Calculations on a Ga atom (bonded to 4 O at 1.79 to 1.91 Å) in a-Ga2O3 (defect-free, quenched sample 6) with HSE06 on r2SCAN geometries (remark: such values missed their lab check; a learned potential made the glass; the sign means little, as η is near 1) yield a ⁷¹Ga QCC (C_Q) of -20.6 MHz.

With HSE06 on r2SCAN geometries, we obtain for a Ga atom (bonded to 4 O; 2.75 Å from the defect) at interstitial H (charge +1; as a hydroxyl; nearest metals Ga at 2.4 Å, Ga at 2.5 Å, Ga at 2.7 Å, Ga at 2.7 Å and In at 3.5 Å) in In-Ga-O in the amorphous phase (In:Ga at. ratio 1:5) (remark: such values missed their lab check; a learned potential made the glass; includes a lasting rearrangement of the glass) a ⁷¹Ga QCC (C_Q) of -16.6 MHz.

Calculations on a Ga atom (bonded to 4 O; 3.82 Å from the defect) at an O vacancy (charge 0; the missing O was bonded to 1 In, 1 Ga and 1 Zn; nearest metals Ga at 1.5 Å, In at 1.8 Å, Zn at 2.5 Å, Ga at 3.3 Å and Ga at 3.5 Å) in amorphous indium gallium zinc oxide with an atomic ratio of In:Ga:Zn = 1:4:1 with DFT (r2SCAN) (remark: such values missed their lab check; a learned potential made the glass) yield a ⁷¹Ga QCC (C_Q) of 23.6 MHz and an EFG tensor asymmetry of 0.27.

With LAK on r2SCAN geometries, we obtain for a Ga atom (bonded to 4 O; 3.53 Å from the defect) at an O vacancy with one H 2.7 Å away (charge -1; as H on metal; the missing O was bonded to 1 In and 2 Ga; the metals nearest to the vacant site are Ga at 0.8 Å, In at 2.3 Å, Ga at 2.8 Å, Ga at 3.2 Å and Ga at 3.5 Å) in In-Ga-O in the amorphous phase (In:Ga at. ratio 1:2) (remark: such values missed their lab check; a learned potential made the glass; metals trap two of the electrons, and in HSE06 such forms are almost never as stable as charge +1) a ⁷¹Ga QCC (C_Q) of 15.1 MHz.

Calculations on a Ga atom (bonded to 4 O and 1 H; to 4 O without the defect; 1.75 Å from the defect) at an O vacancy holding two H (charge 0; as two H on metals; the missing O was bonded to 3 Ga; nearest metals Ga at 1.7 Å, Ga at 1.9 Å, Ga at 2.3 Å, Ga at 3.3 Å and Ga at 3.4 Å) in Ga-Zn-O in the amorphous phase (Ga:Zn at. ratio 5:1) with HSE06 on r2SCAN geometries (remark: such values missed their lab check; a learned potential made the glass) yield a ⁷¹Ga QCC (C_Q) of -19.4 MHz.

Calculations on a Ga atom (bonded to 4 O; 2.50 Å from the defect) at interstitial H (charge -1; as a hydroxyl; nearest metals Zn at 2.4 Å, Ga at 2.5 Å, Ga at 2.6 Å, Zn at 2.6 Å and Ga at 2.9 Å) in Ga-Zn-O in the amorphous phase (Ga:Zn at. ratio 1:1) with DFT (r2SCAN) (remark: such values missed their lab check; a learned potential made the glass; metals trap two of the electrons; the sign means little, as η is near 1) yield a ⁷¹Ga QCC (C_Q) of 18.3 MHz and an EFG tensor asymmetry of 0.99.

Calculations on a Ga atom (bonded to 4 O; 2.47 Å from the defect) at interstitial H (charge -1; as a hydroxyl; nearest metals Ga at 2.5 Å, Zn at 2.5 Å, Zn at 2.5 Å, Ga at 3.0 Å and Ga at 3.0 Å) in Ga-Zn-O in the amorphous phase (Ga:Zn at. ratio 2:1) with LAK on r2SCAN geometries (remark: such values missed their lab check; a learned potential made the glass; metals trap two of the electrons; includes a lasting rearrangement of the glass; the sign means little, as η is near 1) yield a ⁷¹Ga QCC (C_Q) of -13.7 MHz.

With LAK on r2SCAN geometries, we obtain for a Ga atom (neighbours O at 1.87, 1.88, 1.94 and 2.08 Å; H at 1.71 Å; nearest metal Zn at 2.90 Å; 1.71 Å from the defect) at an O vacancy holding one H (charge -1; as H on metal; the missing O was bonded to 1 In and 2 Ga; nearest metals In at 1.8 Å, Ga at 1.8 Å, Ga at 2.4 Å, Zn at 2.8 Å and In at 2.9 Å) in amorphous In-Ga-Zn oxide (In:Ga:Zn = 2:3:1) (remark: such values missed their lab check; a learned potential made the glass; metals trap two of the electrons, and in HSE06 such forms are almost never as stable as charge +1) a ⁷¹Ga QCC (C_Q) of 32.1 MHz and an EFG tensor asymmetry of 0.19.

With DFT (r2SCAN), we obtain for a Ga atom (bonded to 4 O at 1.86 to 1.90 Å) in In-Ga-O in the amorphous phase (In:Ga at. ratio 1:1) (defect-free, quenched sample 8) (remark: such values missed their lab check; a learned potential made the glass) a ⁷¹Ga QCC (C_Q) of -12.8 MHz and an EFG tensor asymmetry of 0.70.